Calculated properties

Sc2AlSi2 [P4/mbm], (100) surface plane, 9.8 Å film by HSE (remark: doubtful: it includes the strain energy of another functional's geometry) → surface energy 1.56 J/m2
La2PbTiO6 [R3], Bi substituting for Pb, 1 in 4 by r²SCAN0 → theoretical gap between filled and empty levels 2.780 eV, net spin moment of the cell 1 μB, largest spin moment on one atom 0.176 μB
Cd2GeSe4 [I-42m], (101) surface plane, 5.2 Å film by r²SCAN+rVV10 → ionization energy 6.17 eV
TiRu5Si4 [P4/mmm], (110) surface, 8.3 Å film by r²SCAN+SOC → work function 4.80 eV
Y2NO [R-3m], chlorine-for-nitrogen substitution (Cl_N), 1 in 7 by SevenNet-0 (machine-learned potential) → substitution energy 2.15 eV
Y4Au5In [P4/mmm], (110) surface plane, 10.0 Å film by PET-MAD-S 1.6 (machine-learned potential) → surface energy 0.95 J/m2
R-phase bismuth iron oxide by optB88-vdW → theoretical widest gap near the Fermi level 0.898 eV, theoretical gap between filled and empty levels 0.898 eV
TaIrCoAl [P4mm], neutral Al vacancy, 32-atom cell by r²SCAN+rVV10 → density of states within about 0.4 eV of the Fermi level 0.662 states/eV per atom
wurtzite-stannite Cu2HgGeS4 [Pmn21] by B1WC → theoretical widest gap near the Fermi level 1.130 eV, theoretical gap between filled and empty levels 1.130 eV; vs expt.: band gap 1.6 eV (high-temperature orthorhombic)
Ni2CuTe2S4 [Cm] by r²SCAN+D3(BJ) → mean distance from Te to its 3 nearest neighbours 2.541 Å, mean distance from S to its 3 nearest neighbours 2.333 Å
Rh2NiAl3 [P4/mmm], (101) surface plane, 11.2 Å film by SevenNet-l3i5 (machine-learned potential) → surface energy 2.00 J/m2
Sc3Ru2PdIn3 [P-62m], (10-10) surface plane, 13.2 Å film by r²SCAN → theoretical band gap 0.00 eV
Au4In [I4/m] by DFT-LDA (remark: doubtful: it includes the strain energy of another functional's geometry) → formation energy -0.09 eV/atom
Mg6Pt5Ag [P2/m], (001) surface plane, 20.5 Å film by vdW-DF3-opt2 → density of states within about 0.2 eV of the Fermi level 0.282 states/eV per atom
Ca2Rh3As [R-3m], neutral hydrogen at an interstitial site (H_i), 24-atom cell by r²SCAN → largest shift of a host atom 0.125 Å
Ag2Cr3TaS8 [R-3m], neutral silver-on-sulfur antisite (Ag_S) (next to 1 Ag, 2 Cr and 1 Ta), 28-atom cell by AM05 → density of states within about 0.4 eV of the Fermi level 0.262 states/eV per atom, spin polarisation near the Fermi level 3.30 %, net spin moment of the cell 16.89 μB, largest spin moment on one atom 2.835 μB
Zr4PtAg [P4/mmm] by r²SCAN → formation energy -0.44 eV/atom
MgPtIn4 [I4/mcm], (100) surface, 6.9 Å film by MACE-MPA-0 (machine-learned potential) → surface energy 0.52 J/m2
Ti4VPd3 [P4/mmm], (110) surface, 4.1 Å film by DFT-LDA → density of states within about 0.2 eV of the Fermi level 1.412 states/eV per atom, spin polarisation near the Fermi level 3.82 %, largest spin moment on one atom 0.793 μB
La3ZnN [R-3c] by SCAN+rVV10 → theoretical band gap 0.00 eV
RaPo3 [P4/mbm], arsenic-for-polonium substitution (As_Po) (6-fold site), 1 in 24 by HSE (remark: doubtful) → net spin moment of the cell 1 μB
Cu2ZnGeTe4 [I-42m], Mn substituting for Ge, 1 in 4 by PET-OMat-S (machine-learned potential) → substitution energy 0.09 eV
Pt2S3Se, sheet by r²SCAN → ionization energy 6.38 eV
LaRhSn2 [Cmcm], (100) surface, 9.0 Å film by HSE12s → work function 3.79 eV